First-principles data

HISS run on trivalent Si center back-bonded to two N atoms and one O atom near the Si(001)/Si₄O₅N₂ interface, 4.1 Å into the amorphous Si4O5N2 from interface 1, total charge 0, reaction: Si-H → bare Si + H on a nearby anion (remark: one path at one site in one model; an end point may not be fully relaxed; more than one step, with one saddle converged; not checked against measurements) finished: reverse barrier = 1.59 eV
rev-vdW-DF2//r2SCAN+rVV10 run on bare (100)-oriented MgO substrate, etch step *OH + *OH → *O + H2O(g) (H2O forming from OH and a neighbouring OH; once the site has reacted with 2 HF), 1.41 nm² cell (remark: not checked against measurements; a higher saddle may lie on the way; the initial surface may have a lower form; the saddle covers only a later part of the step; the saddle covers only part of the step) finished: reverse barrier height measured from the adsorbed product state = 0.67 eV
r2SCAN run on a regular O atom near the interface of amorphous Al2O3 on amorphous InGaZn4O7, 6.7 Å into the amorphous InGaZn4O7 from interface 2, total charge +1, reaction: O-H → H on another O, sought towards the channel's middle (remark: one path at one site in one model; the products have a lower arrangement; not checked against measurements) finished: reverse barrier = 0.59 eV, reaction energy, ΔE = 0.29 eV
HISS run on Si dangling bond (Ge, O, Si back bonds) near the interface in HfO₂/SiO₂/Si₀.₅Ge₀.₅(001) strained to match Si, 0.7 Å into the Si0.5Ge0.5 from interface 1, the upper (001) face of Si0.5Ge0.5 against SiO2, total charge 0, reaction: Si• + H2O → Si-OH + H (remark: one path at one site in one model; the released atom ends up bonded, not free; the products have a lower arrangement; not checked against measurements) finished: reverse barrier = 0.83 eV
RPBE//r2SCAN+rVV10 run on otherwise hydrogen-terminated Si(110) surface, reaction GeH3* + H* → GeH2* + H2(g) (elimination from an adsorbed fragment; the group's H leaves with the other site's H) at two bonded surface atoms (Ge-GeH3 and Ge-H), 1.25 nm² cell (remark: not checked against measurements; may be too high, as the path was followed without spin; the path's product lies well above the lowest) finished: activation energy of the reverse reaction starting from the adsorbed products = 0.32 eV
r2SCAN run on a regular Si-Si bond near the interface of SiO2 on Si0.75Ge0.25(001) strained to Si, 1.6 Å into the Si0.75Ge0.25 from interface 1, total charge +1, reaction: Si-H-Si → Si-Si + H on a nearby anion (remark: one path at one site in one model; the products have a lower arrangement; not checked against measurements) finished: reverse barrier = 0.71 eV, reaction energy, ΔE = 0.71 eV
HSE06 run on a Si dangling bond (backed by three Si) near the interface of SiO2 on Si(001) (model 3), 0.8 Å into the Si from interface 2, total charge +1, reaction: Si-H + H on an anion → bare Si + H2 (remark: one path at one site in one model; the H2 is bound to the site; this method missed its lab check) finished: reverse barrier = 0.25 eV
HISS run on a Si dangling bond (backed by two Ge and one O) near the interface of HfO2/SiO2 on Si0.75Ge0.25(001) strained to Si, 0.4 Å into the Si0.75Ge0.25 from interface 4, the lower (001) face of Si0.75Ge0.25 against SiO2, total charge 0, reaction: Si-H + H′2 → Si-H′ + HH′ (remark: one path at one site in one model; the same calculation in HSE06 missed its lab check) finished: reverse barrier = 2.50 eV
r2SCAN+rVV10 run on otherwise pristine Si(001)-2×1 surface except for one C atom located just underneath the site, reaction SiH2Cl* → SiHCl* + H* (decomposition of an adsorbed fragment; the group's H moves to a surface Si atom that is three or more bonds from its site, and its Si atom bonds to a surface Si atom that is two bonds from its site) at the two atoms of one dimer (Si-SiH2Cl and Si-Cl), 2.36 nm² cell (remark: this method missed its lab check on barriers; other bonds change too) finished: reverse barrier = 2.16 eV
HSE06 run on normal Zr-O bond near the interface of a-ZrO₂ on a-SiO₂, 2.1 Å into the amorphous ZrO2 from interface 1, total charge 0, reaction: Zr-O + H2O → Zr-OH + H-O (remark: one path at one site in one model; the bonds that change differ from those named; an end point may not be fully relaxed; may include a change elsewhere in the stack; more than one step, with one saddle converged; the path dips below its end; not checked against measurements) finished: reverse barrier = 0.52 eV
rev-vdW-DF2//r2SCAN+rVV10 run on α-cristobalite SiO₂(101) slab terminated by 4.9 single Si–OH groups per nm² of surface, etch step (*O)3Sn(OH) + HF(g) + H2O(g) → (*O)3SnF + H2O(g) + H2O(g) (HF replacing OH, with H2O as the proton's relay; Sn in place of the reacting Si atom), 1.63 nm² cell (remark: r2SCAN+rVV10 missed its lab check on barriers; a barrierless path may exist; a higher saddle may lie on the way; the saddle covers only a later part of the step; the saddle covers only part of the step) finished: reverse barrier height measured from the adsorbed product state = 0.13 eV
ωB97M-V//r2SCAN+rVV10 run on amorphous HfO₂ (6.7 F nm⁻²), etch step *HfF4 + HCl(g) → *HfF4-Cl + H (on 1 O) (HCl splitting its H-Cl bond), at a site where one Hf atom starts bonded to O at 1.96, O at 2.03, O at 2.03, F at 2.16, F at 2.18, F at 2.25, F at 2.43 Å, 1.19 nm² cell (remark: not checked against measurements; a barrierless path may exist; a higher saddle may lie on the way; one patch of a glass that a learned potential made; one site of one small amorphous model; other bonds change too; the product isn't quite the equation's; the saddle covers only a later part of the step; the saddle covers only part of the step; the saddle may be that of another motion; the surface is metastable, as it has a lower form) finished: reverse barrier = 0.59 eV
RPBE//r2SCAN+rVV10 run on (0001) face of beta-Si₃N₄ carrying 6.0 NH₂ and 6.0 NH groups per square nanometer, etch step (*N)2(*NH)Zr(NH2) + HF(g) → (*N)2(*NH)ZrF + NH3(g) (HF replacing NH2; Zr in place of the reacting Si atom; the site also has a dative bond to *NH), 1.50 nm² cell (remark: r2SCAN+rVV10 missed its lab check on barriers; a barrierless path may exist; a higher saddle may lie on the way; the saddle covers only a later part of the step; the saddle covers only part of the step; the saddle may be that of another motion) finished: reverse barrier height measured from the adsorbed product state = 0.27 eV
r2SCAN run on Si dangling bond (three C back bonds) near the interface of SiO₂ with the polar faces of 4H-SiC, 0.8 Å into the 4H-SiC from interface 1, the Si face, (0001), of 4H-SiC against SiO2, total charge -1, reaction: Si-H + H in a bond of the channel → bare Si + H2 (remark: one path at one site in one model; the bonds that change differ from those named; an end point may not be fully relaxed; more than one step, with one saddle converged; the path dips below its end; the same calculation in HSE06 missed its lab check) finished: reverse barrier = 0.98 eV
HSE06 run on a Ga dangling bond (backed by three N) near the interface of Si3N4 on the polar faces of Al0.25Ga0.75N, 0.6 Å into the Al0.25Ga0.75N from interface 1, the metal face, (0001), of Al0.25Ga0.75N against Si3N4, total charge 0, reaction: Ga• + H2 → Ga-H + H (remark: one path at one site in one model; the released atom ends up bonded, not free; an end point may not be fully relaxed; more than one step, with one saddle converged; not checked against measurements) finished: reverse barrier = 0.10 eV
r2SCAN run on regular Al-O bond near the interface of Al2O3 on Ge(001), 0.9 Å into the amorphous Al2O3 from interface 1, the upper (001) face of Ge against Al2O3, total charge 0, reaction: Al-O + H2 → Al-H + H-O (remark: one path at one site in one model; the end is hardly a minimum; not checked against measurements) finished: reverse barrier = 0.02 eV, reaction energy, ΔE = 2.26 eV
HSE06 run on Ge dangling bond with two Ge and one O back bonds near the Ge(001)/HfO₂ interface, 0.4 Å into the Ge from interface 2, the lower (001) face of Ge against HfO2, total charge +1, reaction: Ge-H + H on an anion → bare Ge + H2 (remark: one path at one site in one model; the bonds that change differ from those named; may include a change elsewhere in the stack; the end differs between HSE06 and r2SCAN; not checked against measurements) finished: reverse barrier = 0.21 eV, reaction energy, ΔE = 2.11 eV
HSE06 run on Ga dangling bond with two As and one O back-bond near the Al₂O₃/Ga-terminated GaAs(001) interface, 0.8 Å into the GaAs from interface 1, the upper cation-terminated (001) face of GaAs against Al2O3, total charge -1, reaction: Ga-H + H in a bond of the channel → bare Ga + H2 (remark: one path at one site in one model; the H2 is bound to the site; an end point may not be fully relaxed; not checked against measurements) finished: reverse barrier = 0.12 eV
HISS run on a regular Si-O bond near the interface of SiO2 on Si0.5Ge0.5(001) strained to Si, 0.6 Å into the Si0.5Ge0.5 from interface 1, total charge 0, reaction: Si-O + H2 → Si-H + H-O (remark: one path at one site in one model; not checked against measurements) finished: reverse barrier = 0.86 eV
HSE06-D3(BJ)//r2SCAN+rVV10 run on Ge(110), with one H on each top Ge atom, etch step (*Ge)(*GeH)2GeH + H2O(g) → (*GeH)2GeH(OH) + *GeH (H2O breaking the Ge-Ge back bond), 1.36 nm² cell (remark: r2SCAN+rVV10 missed its lab check on barriers; a higher saddle may lie on the way; the saddle covers only a later part of the step; the saddle covers only part of the step) finished: reverse barrier = 0.71 eV
RPBE//r2SCAN+rVV10 run on Si(111) with every top Si atom bearing a single F, etch step (*Si)2SiF2 + HF(g) → (*Si)SiF3 + *SiH (HF breaking the Si-Si back bond; once the site has reacted with 1 F2), 1.15 nm² cell (remark: r2SCAN+rVV10 missed its lab check on barriers; an adsorbed atom starts beneath the surface; other bonds change too) finished: reverse barrier = 2.22 eV
HISS run on oxygen vacancy near the a-Al₂O₃/a-InGa₃Zn₂O₈ interface, 5.1 Å into the amorphous Al2O3 from interface 2, total charge +1, reaction: H in the O vacancy → the vacancy + H on a nearby anion (remark: one path at one site in one model; the products have a lower arrangement; not checked against measurements) finished: reverse barrier = 0.29 eV, reaction energy, ΔE = 1.79 eV
rev-vdW-DF2//r2SCAN+rVV10 run on amorphous InGaZnO₄ with an OH coverage of 6.9 nm⁻², etch step *Ga + *OH + HF(g) + NH3(g) → *Ga-F + H2O(g) + NH3(g) (HF turning OH into H2O, with NH3 as the proton's relay, with its F going to Ga), 1.16 nm² cell (remark: not checked against measurements; a higher saddle may lie on the way; one patch of a glass that a learned potential made; the product is barely a minimum; the saddle covers only a later part of the step; the saddle covers only part of the step; the surface is metastable, as it has a lower form) finished: E_a,rev (from the adsorbed products) = 0.01 eV
r2SCAN run on oxygen vacancy near the a-HfO₂/a-InGaZnO₄ interface, 0.5 Å into the amorphous InGaZnO4 from interface 2, total charge 0, reaction: the O vacancy + H2 → 2 H on its cations (remark: one path at one site in one model; the H2 is bound to the site; not checked against measurements) finished: reverse barrier = 0.63 eV